First-principles data

Crystal, Symmetry, System, Functional, Remark, Direct multiphonon capture cross-section at 300 K (electron capture at charge +1) [cm²]
InGaZnO4, P2/m, "vacancy of O next to a vacancy of Zn, with its cations ordered, on the O site with 2 Ga + 2 Zn neighbours at a mean 1.99 Å, net spin 1 μB at charge +1 and 0 μB at charge 0", r2SCAN + one-dimensional multiphonon theory with HSE06 coupling, "one charge is never the lowest (negative U); other routes probably dominate; depends on where the coupling is taken; such values missed their lab check badly, and real capture can be far faster", 4.2e-22